Calculations on LaRhBr (R-3m) with r²SCAN+rVV10 yield a Bader volume averaged over La sites of 22.3 Å3, a Bader volume averaged over Rh sites of 22.6 Å3 and a Bader volume averaged over Br sites of 39.8 Å3.
With DFT-r2SCAN, we obtain for Pd2Au5Al (Pbam) a Bader volume averaged over Pd sites of 17.1 Å3, a Bader volume averaged over Au sites of 18.1 Å3 and a Bader volume averaged over Al sites of 7.0 Å3.
Calculations on GaBi (P2_1/m) with r²SCAN+rVV10 yield a Bader volume averaged over Ga sites of 19.7 Å3 and a Bader volume averaged over Bi sites of 32.4 Å3.
With DFT-r2SCAN, we obtain for Ta5AlGe2 (I4/mcm) a Bader volume averaged over Ta sites of 17.1 Å3, a Bader volume averaged over Al sites of 13.7 Å3 and a Bader volume averaged over Ge sites of 17.1 Å3.
With DFT-r2SCAN, we obtain for Ca13Ir2 (P-1) a Bader volume averaged over Ca sites of 32.0 Å3 and a Bader volume averaged over Ir sites of 73.7 Å3.
Calculations on palmierite (K2Pb(SO4)2) with DFT-r2SCAN yield a Bader volume averaged over K sites of 17.7 Å3, a Bader volume averaged over Pb sites of 20.6 Å3, a Bader volume averaged over S sites of 3.5 Å3 and a Bader volume averaged over O sites of 14.8 Å3.
Calculations on Sr3Ag2Bi4 (C2/m) with r²SCAN+rVV10 yield a Bader volume averaged over Sr sites of 21.4 Å3, a Bader volume averaged over Ag sites of 23.1 Å3 and a Bader volume averaged over Bi sites of 42.4 Å3.
With DFT-r2SCAN, we obtain for Au2PbP2 (Cmcm) a Bader volume averaged over Au sites of 23.8 Å3, a Bader volume averaged over Pb sites of 25.6 Å3 and a Bader volume averaged over P sites of 16.3 Å3.
With r²SCAN+rVV10, we obtain for TlHgCdCl5 (C2/c) a Bader volume averaged over Tl sites of 31.4 Å3, a Bader volume averaged over Hg sites of 24.6 Å3, a Bader volume averaged over Cd sites of 16.0 Å3 and a Bader volume averaged over Cl sites of 30.5 Å3.
With r²SCAN+rVV10, we obtain for K3NpV2Se6 (C2/m) a Bader volume averaged over K sites of 20.8 Å3, a Bader volume averaged over Np sites of 20.4 Å3, a Bader volume averaged over V sites of 11.7 Å3 and a Bader volume averaged over Se sites of 33.1 Å3.
Calculations on BaAlSi (P-6m2) with DFT-r2SCAN yield a Bader volume averaged over Ba sites of 29.4 Å3, a Bader volume averaged over Al sites of 15.8 Å3 and a Bader volume averaged over Si sites of 38.6 Å3.
Calculations on K3PrDy2S6 (C2/m) with r²SCAN+rVV10 yield a Bader volume averaged over K sites of 20.8 Å3, a Bader volume averaged over Pr sites of 19.7 Å3, a Bader volume averaged over Dy sites of 15.9 Å3 and a Bader volume averaged over S sites of 33.5 Å3.
Calculations on RuOF2 (P2_1/c) with DFT-r2SCAN yield a Bader volume averaged over Ru sites of 11.2 Å3, a Bader volume averaged over O sites of 13.3 Å3 and a Bader volume averaged over F sites of 13.5 Å3.
With r²SCAN+rVV10, we obtain for C14H14ClNO6 (P-1) a Bader volume averaged over C sites of 8.5 Å3, a Bader volume averaged over H sites of 5.3 Å3, a Bader volume averaged over O sites of 15.7 Å3, a Bader volume averaged over N sites of 13.4 Å3 and a Bader volume averaged over Cl sites of 29.8 Å3.
With DFT-r2SCAN, we obtain for DyRuB2 (Pnma) a Bader volume averaged over Dy sites of 14.3 Å3, a Bader volume averaged over Ru sites of 16.8 Å3 and a Bader volume averaged over B sites of 9.2 Å3.
With DFT-r2SCAN, we obtain for Hf2Ru3Al (P4/mmm) a Bader volume averaged over Hf sites of 12.4 Å3, a Bader volume averaged over Ru sites of 20.9 Å3 and a Bader volume averaged over Al sites of 6.7 Å3.
Calculations on PtS6Cl2 (P-1) with r²SCAN+rVV10 yield a Bader volume averaged over Pt sites of 20.7 Å3, a Bader volume averaged over S sites of 21.8 Å3 and a Bader volume averaged over Cl sites of 27.2 Å3.
Calculations on Rb2Cd3Sn2S8 (P-1) with r²SCAN+rVV10 yield a Bader volume averaged over Rb sites of 29.8 Å3, a Bader volume averaged over Cd sites of 19.6 Å3, a Bader volume averaged over Sn sites of 18.0 Å3 and a Bader volume averaged over S sites of 32.6 Å3.
With r²SCAN+rVV10, we obtain for BaUHfS6 (P-31c) a Bader volume averaged over Ba sites of 28.1 Å3, a Bader volume averaged over U sites of 17.4 Å3, a Bader volume averaged over Hf sites of 12.3 Å3 and a Bader volume averaged over S sites of 32.1 Å3.
Calculations on VCoPd (C2/m) with DFT-r2SCAN yield a Bader volume averaged over V sites of 9.7 Å3, a Bader volume averaged over Co sites of 12.3 Å3 and a Bader volume averaged over Pd sites of 16.7 Å3.
With DFT-r2SCAN, we obtain for Cs2CaH4 (I4/mmm) a Bader volume averaged over Cs sites of 40.2 Å3, a Bader volume averaged over Ca sites of 14.5 Å3 and a Bader volume averaged over H sites of 16.8 Å3.
Calculations on CoAu6Zn12 (R-3m) with DFT-r2SCAN yield a Bader volume averaged over Co sites of 11.2 Å3, a Bader volume averaged over Au sites of 21.3 Å3 and a Bader volume averaged over Zn sites of 13.4 Å3.
Calculations on La4Ir2Te (R-3m) with r²SCAN+rVV10 yield a Bader volume averaged over La sites of 27.4 Å3, a Bader volume averaged over Ir sites of 34.3 Å3 and a Bader volume averaged over Te sites of 41.2 Å3.
Calculations on RhInSn3 (C2/m) with DFT-r2SCAN yield a Bader volume averaged over Rh sites of 20.7 Å3, a Bader volume averaged over In sites of 22.3 Å3 and a Bader volume averaged over Sn sites of 25.1 Å3.
Calculations on SrRh6SiBi3 (P-6m2) with DFT-r2SCAN yield a Bader volume averaged over Sr sites of 17.7 Å3, a Bader volume averaged over Rh sites of 18.1 Å3, a Bader volume averaged over Si sites of 10.0 Å3 and a Bader volume averaged over Bi sites of 22.5 Å3.
With r²SCAN+rVV10, we obtain for Fr2AsCl5 (I4mm) a Bader volume averaged over Fr sites of 41.2 Å3, a Bader volume averaged over As sites of 17.1 Å3 and a Bader volume averaged over Cl sites of 32.5 Å3.
With DFT-r2SCAN, we obtain for ordered YIn1.5Al1.5 (Pmmm) a Bader volume averaged over Y sites of 16.4 Å3, a Bader volume averaged over In sites of 26.0 Å3 and a Bader volume averaged over Al sites of 21.2 Å3.
Calculations on In7Sn3 (C2/m) with DFT-r2SCAN yield a Bader volume averaged over In sites of 27.2 Å3 and a Bader volume averaged over Sn sites of 29.9 Å3.
Calculations on LaPd4Sb2 (P42/mnm) with DFT-r2SCAN yield a Bader volume averaged over La sites of 21.9 Å3, a Bader volume averaged over Pd sites of 18.3 Å3 and a Bader volume averaged over Sb sites of 22.3 Å3.
With DFT-r2SCAN, we obtain for La2CrIr3As4 (P-4m2) a Bader volume averaged over La sites of 20.7 Å3, a Bader volume averaged over Cr sites of 13.0 Å3, a Bader volume averaged over Ir sites of 21.3 Å3 and a Bader volume averaged over As sites of 17.9 Å3.
With DFT-r2SCAN, we obtain for Hf2Rh5P (Pbam) a Bader volume averaged over Hf sites of 11.6 Å3, a Bader volume averaged over Rh sites of 16.2 Å3 and a Bader volume averaged over P sites of 13.9 Å3.
Calculations on VRh6Sn (P4/mmm) with DFT-r2SCAN yield a Bader volume averaged over V sites of 9.0 Å3, a Bader volume averaged over Rh sites of 15.1 Å3 and a Bader volume averaged over Sn sites of 14.2 Å3.